| Formula | Symmetry | System | Theory | ⟨δ⟩ relative to InSb [mm/s] |
|---|---|---|---|---|
| AuZnSb<sub>2</sub> | Cm, No. 8 | recoil-free γ-ray resonance absorption by antimony-121 | r²SCAN | -1.82 |
| Mg<sub>2</sub>CdSb<sub>2</sub> | P3m1, No. 156 | recoil-free γ-ray resonance absorption by antimony-121 | r2SCAN+rVV10 | 0.84 |
| LaFeSb2 | Pmma | 121Sb Mössbauer spectrum | r²SCAN | 0.34 |
| Ca<sub>9</sub>Sb<sub>3</sub>N<sub>2</sub> | P-3m1, No. 164 | recoil-free γ-ray resonance absorption by antimony-121 | r2SCAN+rVV10 | 1.75 |
| Hf<sub>10</sub>CuSb<sub>5</sub> | I422, No. 97 | recoil-free γ-ray resonance absorption by antimony-121 | r²SCAN | 2.53 |
| Ca3Mg2Sb4 | C2/m | 121Sb Mössbauer spectrum | r2SCAN+rVV10 | 0.90 |
| BaPdAgSb<sub>2</sub> | P4/nmm, No. 129 | recoil-free γ-ray resonance absorption by antimony-121 | r2SCAN+rVV10 | -0.23 |
| Ni<sub>3</sub>Sb<sub>2</sub>Se<sub>2</sub> | C2/m, No. 12 | recoil-free γ-ray resonance absorption by antimony-121 | r²SCAN | -2.62 |
| Ca<sub>2</sub>Ni<sub>4</sub>GeSb<sub>3</sub> | P-4m2, No. 115 | recoil-free γ-ray resonance absorption by antimony-121 | r²SCAN | 1.78 |
| SbNH<sub>3</sub>F<sub>6</sub> | C2/c, No. 15 | recoil-free γ-ray resonance absorption by antimony-121 | r2SCAN+rVV10 | 10.11 |
| Sc<sub>6</sub>Sb<sub>5</sub>As | C2/m, No. 12 | recoil-free γ-ray resonance absorption by antimony-121 | r²SCAN | 1.26 |
| Ba2Ag4GeSb3 | P-4m2 | 121Sb Mössbauer spectrum | r2SCAN+rVV10 | 0.57 |
| PrAuSb<sub>2</sub> | P4/nmm, No. 129 | recoil-free γ-ray resonance absorption by antimony-121 | r2SCAN+rVV10 | -0.38 |
| SbS2 | P21 | 121Sb Mössbauer spectrum | r2SCAN+rVV10 | -5.67 |
| Sr<sub>3</sub>Ni<sub>2</sub>Cu<sub>2</sub>Sb<sub>4</sub> | P-3m1, No. 164 | recoil-free γ-ray resonance absorption by antimony-121 | r2SCAN+rVV10 | 1.57 |
| SmFeSb<sub>3</sub> | Pbcm, No. 57 | recoil-free γ-ray resonance absorption by antimony-121 | r²SCAN | -0.41 |
| La<sub>4</sub>GeSb<sub>2</sub>Te | P2/m, No. 10 | recoil-free γ-ray resonance absorption by antimony-121 | r2SCAN+rVV10 | 1.01 |
| SrAlSb2 | C2/c | 121Sb Mössbauer spectrum | r2SCAN+rVV10 | 0.51 |
| Ti<sub>2</sub>Co<sub>2</sub>BiSb | Pm, No. 6 | recoil-free γ-ray resonance absorption by antimony-121 | r²SCAN | 3.03 |
| AgAu<sub>5</sub>Sb<sub>6</sub> | C2/m, No. 12 | recoil-free γ-ray resonance absorption by antimony-121 | r²SCAN | -1.99 |
| ordered Sr<sub>3</sub>Sb<sub>1.5</sub>As<sub>0.5</sub> | P2<sub>1</sub>/c, No. 14 | recoil-free γ-ray resonance absorption by antimony-121 | r2SCAN+rVV10 | 1.18 |
| Cs<sub>3</sub>RbAu<sub>2</sub>Sb<sub>2</sub> | Pm, No. 6 | recoil-free γ-ray resonance absorption by antimony-121 | r2SCAN+rVV10 | 0.92 |
| Ba<sub>5</sub>Sb<sub>5</sub>As<sub>2</sub> | C2/m, No. 12 | recoil-free γ-ray resonance absorption by antimony-121 | r2SCAN+rVV10 | -0.62 |
| PrCoSb2 | P4/nmm | 121Sb Mössbauer spectrum | r²SCAN | 0.16 |